First-principles data

ZrO$_2$ (polar orthorhombic Pca2₁) doped with Sr on 3.12% of the cation sublattice and charge-balanced by vacancies on 1.56% of O sites ((111)-oriented film at -2% biaxial strain, single Zr$_{31}$SrO$_{63}$ special quasirandom structure) was studied in DFT (LDA) (remark: not checked against measurements), where its mean static permittivity (at fixed strain) equals 24.1, its static permittivity normal to the film (at fixed strain) equals 25.4, its mean optical permittivity equals 5.44, its static permittivity along the long axis a (at fixed strain) equals 20.4, its static permittivity along b (at fixed strain) equals 24.6 and its static permittivity along the polar axis c (at fixed strain) equals 27.4. Within DFT-HSE06, polar orthorhombic (Pca21) ZrO2 with Y on 6.25% of the cation sites, Ge on 3.12% of the cation sites and compensating vacancies on 1.56% of the O sites (stress-free, one quasi-random Zr29Y2GeO63 cell) is found to have a mean static permittivity (at fixed strain) of 26.0, a static permittivity along the long axis a (at fixed strain) of 21.0, a static permittivity along b (at fixed strain) of 26.7 and a static permittivity along the polar axis c (at fixed strain) of 30.3. tetragonal (P42/nmc) ZrO2 with La on 18.8% of the cation sites and compensating vacancies on 4.69% of the O sites (stress-free, one quasi-random Zr26La6O61 cell) was studied in DFT (LDA) (remark: the same calculation in r2SCAN+rVV10 missed its lab check; the tetragonal cell is distorted, and is tetragonal only on average; nearer to cubic than to tetragonal), where its mean static permittivity (at fixed strain) equals 31.0, its lowest principal static permittivity (at fixed strain) equals 28.6, its middle principal static permittivity (at fixed strain) equals 30.0 and its highest principal static permittivity (at fixed strain) equals 34.4. HfO$_2$ (polar orthorhombic Pca2₁) doped with La on 6.25% of the cation sublattice and charge-balanced by vacancies on 1.56% of O sites ((001)-oriented film at -2% biaxial strain, single Hf$_{30}$La$_2$O$_{63}$ special quasirandom structure) was studied in DFT-r2SCAN (remark: not checked against measurements), where its mean static permittivity (at fixed strain) equals 21.3, its static permittivity normal to the film (at fixed strain) equals 23.4, its mean optical permittivity equals 4.71, its static permittivity along the long axis a (at fixed strain) equals 18.9, its static permittivity along b (at fixed strain) equals 21.7 and its static permittivity along the polar axis c (at fixed strain) equals 23.4.